Simulation summary

* TiN (titanium nitride) (space group Fm-3m), Si substitutional on N: PBEsol on r2SCAN geometries (remark: not checked against measurements) solution energy (against bulk Si and N2) 6.75 eV
* the Si vacancy on Si-terminated C49 ZrSi2(021), ideal cut: RPBE + transition-state theory with r2SCAN vibrations (remark: the same calculation in r2SCAN missed its lab check on pure metals' adatoms; another, rearranged cut of this plane is lower; this ideal face wouldn't be stable in equilibrium) log10 of the defect's own diffusion coefficient in cm²/s at 300 °C (along [100]) -9.5, log10 of the surface mass-transport diffusivity δD in cm³/s at 100 °C (along [100], stoichiometric crystal) -26.8, log10 of the surface mass-transport diffusivity δD in cm³/s at 300 °C (along [100], stoichiometric crystal) -20.9, log10 of the surface mass-transport diffusivity δD in cm³/s at 400 °C (along [100], stoichiometric crystal) -19.3
* reaction AlHF⁺(g) → AlH⁺(g) + F(g): ωB97M-V//ωB97X-D3(BJ) (remark: not checked against measurements) dissociation energy at 0 K 5.69 eV
* ZnTe (zinc telluride) (space group F-43m), Cu_Zn at the (111) CTB, ortho-twin, in the -1 charge state: PBEsol on r2SCAN geometries (remark: not checked against measurements) segregation energy (on the site nearest the fault plane, negative if bound, from the side of the polar fault on which the guest's energy is lower) 0.021 eV, segregation energy (on the lowest site near the fault, negative if bound, from the side of the polar fault on which the guest's energy is lower) 0.009 eV
* reaction RuI2(CO)2(g) + e⁻ → RuI(CO)2⁺(g) + I(g) + 2e⁻: r2SCAN-D4//ωB97X-D3(BJ) (remark: not checked against measurements) thermochemical threshold energy at 0 K 10.63 eV
* aqueous conversion of [Sn(C2H4NO2)(H2O)2]⁺ (seesaw, singlet, ligand bound by 1 amine N and 1 carboxyl O) to [Sn(C2H5NO2)(OH)(H2O)2]⁺ (seesaw, singlet, ligand bound by 1 carboxyl O, protonated at amine N), balanced by liquid water; ligand, in any protonation state: glycinate: ωB97M-V/SMD//B3LYP-D4 with 12 explicit outer waters and a learned potential's vibrations (remark: not checked against measurements; unsure by about 10 kJ/mol) standard Gibbs energy change at 25 °C 18.0 kJ/mol
* H_i in a-InGaZnO4, structure 5, 168 atoms per cell: r2SCAN + transition-state theory (remark: a learned potential made the glass; the activation energy is too high, to judge by measurements) activation energy of the defect's diffusivity (charge +1, 100 to 400 °C) 1.15 eV, log10 of the diffusivity's Arrhenius prefactor in cm²/s (charge +1, 100 to 400 °C) -1.9
* gaseous ZnEt2(py), name: diethyl(pyridine)zinc: ωB97M-V//ωB97X-D3(BJ) (remark: not checked against measurements) vertical ionization energy 7.82 eV, adiabatic ionization energy 6.91 eV, adiabatic electron affinity 0.44 eV, anion vertical detachment energy 0.74 eV
* Ni(100) slab, initially bare, with S surface coverage of 16.7 atoms per square nanometre, reaction 1/2 S2(g) → S(surface), 0.96 nm² slab cell: rev-vdW-DF2//r2SCAN+rVV10 (remark: r2SCAN+rVV10 missed its lab check; a rebuilt layer, which a real surface needn't reach; its electronic state is in doubt) mean reaction energy (from zero up to this coverage) -2.26 eV, mean reaction energy (from 12.5 per nm² up to this coverage) -1.73 eV
* gas-phase dissociation As2 → As + As, parent molecule: diarsenic: PBE0-D3(BJ)//ωB97X-D3(BJ) (remark: not checked against measurements) bond dissociation energy at 0 K 3.72 eV
* fragmentation of gaseous Zn(OH)2 into Zn(OH) and OH⁻ upon electron capture: r2SCAN-D4//ωB97X-D3(BJ) (remark: not checked against measurements) thermochemical threshold energy at 0 K 2.47 eV
* amorphous SiO2 film surface with an areal OH density of 4.1/nm², reaction O-H* + HfCp2Cl2 → O-Hf(C5H5)2Cl* + HCl (HfCp2Cl2 = dichlorobis(cyclopentadienyl)hafnium) at a full inhibitor layer of acetic acid (bound by AcOH + OH* → C2H3O2* + H2O; 3.4 per nm²), less one molecule per cell,, in-plane cell area 1.45 nm²: rev-vdW-DF2//r2SCAN+rVV10 (remark: not checked against measurements; one patch of a glass that a learned potential made; the separated products may be too high; the slab has a lower form) reaction energy (from the separated reactants to the separated products) -0.01 eV
* amorphous HfO2 film surface with an areal OH density of 6.7/nm², reaction O-H* + EtI → O-C2H5* + HI (EtI = iodoethane), in-plane cell area 1.19 nm²: HSE06-D3(BJ)//r2SCAN+rVV10 (remark: r2SCAN+rVV10 missed its lab check on barriers; one patch of a glass that a learned potential made; the saddle may be that of another motion) activation barrier (from the adsorbed state) 1.26 eV, transition-state energy (relative to the separated reactants) 0.24 eV, largest barrier from a minimum on the path itself 1.36 eV
* Ru (space group P63/mmc), under a constant hydrostatic pressure of 8 GPa, in tension along [2-1-10], other stresses relaxed, stress and strain counted from the hydrostatic state: r²SCAN strain enthalpy (at 1% tensile strain) 2.1 meV/atom, strain enthalpy (at 2.5% tensile strain) 13.0 meV/atom, strain enthalpy (at 5% tensile strain) 48.2 meV/atom, strain enthalpy (at 7.5% tensile strain) 99.5 meV/atom, strain enthalpy (at 10% tensile strain) 160.7 meV/atom, strain enthalpy (at 12.5% tensile strain) 225.8 meV/atom
* a-HfO2 on monolayer WSe2, O atom (bonded to 4 Hf at 2.09 to 2.44 Å; 3.0 Å into the amorphous HfO2 from the interface) in a stack: r2SCAN ΔSCF on HSE06+D3(BJ) geometries (remark: atoms' shifts narrowly missed their lab check; one small model of the interface) core-level O 1s binding-energy shift (relative to the mean line inside the amorphous HfO2) -0.15 eV
* MoSi2(10-11) surface reaction HCN* → CH* + N* (hexagonal crystal structure, Si-terminated slab): optB88-vdW//rev-vdW-DF2 (remark: not checked against measurements) reaction energy (each species adsorbed separately) 0.16 eV
* aqueous oxidation of the Si-Si bond of Si(SiH3)(CH3)(OH)-SiH3 (a cluster model of silicon with carbon) by peracetic acid, with 3 extra water molecules treated explicitly, 1 mol L⁻¹ etchant, oxidation via a multistep mechanism: LC-ωPBE-D3(BJ)/SMD//B3LYP-D4 (remark: this method missed its lab check) Gibbs energy barrier at 25 °C (largest rise from the reactants or any minimum reached first) 105.5 kJ/mol, log10 of the Eyring rate per bond in s⁻¹ (25 °C, 1 mol/L of etchant) -5.7
* anatase-phase TiO2 with 2 Sc substituted for Ti and 2 Li inserted interstitially in a cell of 8 formula units, lowest in energy of the arrangements tried, cell shape and volume relaxed: LDA (remark: the same calculation in r2SCAN+rVV10 missed its lab check; these methods wrongly put other TiO2 phases below rutile) energy relative to the rutile phase -45.4 meV per formula unit
* 2H-molybdenum disulphide (space group P63/mmc), Ca substitutional on Mo: r2SCAN+rVV10 with HSE06 band edges transition level above valence band (0/-1) 0.28 eV, transition level below conduction band (0/-1) 1.20 eV, transition level above valence band (-1/-2) 0.78 eV, transition level below conduction band (-1/-2) 0.70 eV
* amorphous Si3N4 with 4.3×10¹⁴ cm⁻² NH2 and 4.3×10¹⁴ cm⁻² NH, reaction Mo(CO)6 → Mo(CO)5* + CO at a full inhibitor layer of butyltrihydroxysilane (bound by Si(nBu)(OH)3 + NH2* → SiC4H11O3* + NH3; 3.4 per nm²), less one molecule per cell,, in-plane cell area 1.16 nm²: optB88-vdW//r2SCAN+rVV10 (remark: not checked against measurements; its edge-sharing tetrahedra may be unusually reactive; one patch of a glass that a learned potential made; the reference layer relaxed to a lower form; the slab has a lower form) reaction energy (from the separated reactants to the adsorbed products) 0.56 eV, reaction energy (from the separated reactants to the separated products) 0.44 eV
* otherwise clean Ge(001)-2×1, reaction SiH2* → SiH* + H* (decomposition of an adsorbed fragment; the group's H moves to a surface Ge atom that is bonded to its site) bridging neighbouring atoms of two dimers in one row (Ge and Ge), 2.56 nm² cell: r2SCAN+rVV10 length of the new H-Ge bond in the product 1.54 Å
* amorphous In2O3, O atom (bonded to 4 In; 3.96 Å from the defect) at interstitial H (charge -1; as a hydroxyl; nearest metals In at 2.6 Å, In at 2.7 Å, In at 2.8 Å, In at 2.9 Å and In at 2.9 Å): r²SCAN (remark: such values missed their lab check; a learned potential made the glass; it may ionize in a larger cell; metals trap two of the electrons, and in HSE06 such forms are almost never as stable as charge +1; includes a lasting rearrangement of the glass; the sign means little, as η is near 1) quadrupole coupling C_Q of ¹⁷O 1.48 MHz, field-gradient asymmetry η 0.93
* AlN(0001), with NH2 on three in four of the top Al atoms and NH3 on the rest, butanal adsorbed, 1.00 nm² cell: transition-state theory on HSE06-D3(BJ)//r2SCAN+rVV10 (remark: not checked against measurements; a lower, reacted state exists; the polar slab has an unscreened field) Arrhenius activation energy of molecular desorption (250 °C) 0.36 eV, log10 of the rate constant of molecular desorption in s⁻¹ (150 °C) 12.2, log10 of the rate constant of molecular desorption in s⁻¹ (250 °C) 13.0
* reaction Ti(N(CH3)2)4(g) + 4 SiH3Cl(g) → TiSi2(s) + 4 CH3NCH2(g) + 2 SiCl2(g) + 8 H2(g): ωB97M-V with measured sublimation enthalpies and rev-vdW-DF2's formation energy of the solid (remark: this method missed its lab check) reaction enthalpy at 298 K 6.11 eV
* gaseous IrCp(cod), name: (1,5-cyclooctadiene)(cyclopentadienyl)iridium: binary-encounter-Bethe (BEB) theory on Hartree-Fock orbitals with an ωB97M-V threshold (remark: not checked against measurements; Hartree-Fock's electronic state may differ from DFT's) peak total electron-impact ionization cross section 36.3 Å², electron energy at the peak of the ionization cross section 74 eV
* decomposition of chemisorbed or physisorbed CH2CCHCC to surface-bound CHCCHCC and H on Al/Ni-terminated NiAl(110): rev-vdW-DF2 (remark: not checked against measurements) reaction energy (each species adsorbed separately) 0.68 eV
* one F atom on free-standing monolayer h-BN with a four-atom hole (one N and its three neighbours) whose 6 rim atoms are replaced by O: HSE06-D3(BJ) on r2SCAN+rVV10 geometries (remark: barely checked against measurements) binding energy (at its deepest site, against the free atom, positive if bound) 1.38 eV, energy relative to ½ F2 (at its deepest site) -0.62 eV, energy relative to an adatom on the pristine sheet (at its deepest site) -0.29 eV
* amorphous GaZnO_x (Ga/Zn = 1/5), Zn atom (neighbours O at 1.94, 1.95, 2.00 and 2.08 Å; nearest metal Ga at 2.84 Å; 4.69 Å from the defect) at an O vacancy (charge +1; the missing O was bonded to 1 Ga and 3 Zn; nearest metals Ga at 1.7 Å, Zn at 1.9 Å, Zn at 2.5 Å, Zn at 2.7 Å and Ga at 3.2 Å): HSE06 on r2SCAN geometries (remark: a learned potential made the glass; this form is never the stable one in HSE06) net s spin on the atom (in its PAW sphere) 0.001 electrons, net p spin on the atom (in its PAW sphere) 0.001 electrons, net d spin on the atom (in its PAW sphere) 0.001 electrons
* gas-phase dissociation Rh(thd)⁺ → Rh + thd⁺ (rearranged), thd: 2,2,6,6-tetramethyl-3,5-heptanedionato: ωB97M-V//ωB97X-D3(BJ) (remark: not checked against measurements; a ground state's spin is unsure; an atom's spin-orbit lowering may be too small) dissociation energy at 0 K 2.76 eV
* gas-phase dissociation TeHEt⁺ → TeH⁺ + C2H5: ωB97M-V//ωB97X-D3(BJ) (remark: not checked against measurements) dissociation energy at 0 K 2.95 eV
* single N-for-O substitution in an amorphous oxide with cation composition In:Ga:Zn = 5:1:6, in place of an O atom that had two Zn neighbors at 1.90 and 1.93 Å and one In neighbor at 2.09 Å: DD-PBE0 (remark: a learned potential made the glass; not checked against measurements, and a related check on crystals missed; one site in one model) transition level below conduction band (+1/-1) 0.98 eV, transition level above valence band (+1/-1) 1.99 eV
* BN adspecies on the Si termination of TaSi2(10-12): r2SCAN+rVV10//rev-vdW-DF2 (remark: the same calculation in rev-vdW-DF2 missed its lab check) formation energy (against BH3(g), NH3(g) and H2(g)) -1.27 eV